Computed values

Formula, System, Theory, Remark, "Surface segregation energy from a substitutional site in bulk Cu, solute at its most stable site on either fracture surface (negative if bound) [eV]"
Fe at the Σ3 (111)[1-10] symmetric tilt grain boundary in fcc Cu, one solute atom per 0.66 nm², r2SCAN, not checked against measurements, -0.02